First-principles data

When CsLiTlBr3 (P2_1/m) is calculated with r2SCAN+rVV10, the cesium electric field gradient (V_zz) is -3.96 ×10²¹ V/m², the Cs quadrupolar asymmetry parameter η_Q is 0.13, the size of the Cs NMR quadrupolar coupling C_Q is 0.329 MHz, the Cs NQR frequency ν_NQR (highest line) is 0.070 MHz, the lithium electric field gradient (V_zz) is 0.058 ×10²¹ V/m² and the Li quadrupolar asymmetry parameter η_Q is 0.96.

We ran DFT (r2SCAN) on NiInSn3 (C2/m) and found that its nickel electric field gradient (V_zz) is 0.40 ×10²¹ V/m², its Ni quadrupolar asymmetry parameter η_Q is 0.79, its size of the Ni NMR quadrupolar coupling C_Q is 1.57 MHz, its Ni NQR frequency ν_NQR (highest line) is 0.861 MHz, its indium electric field gradient (V_zz) is 11.7 ×10²¹ V/m² and its In quadrupolar asymmetry parameter η_Q is 0.84.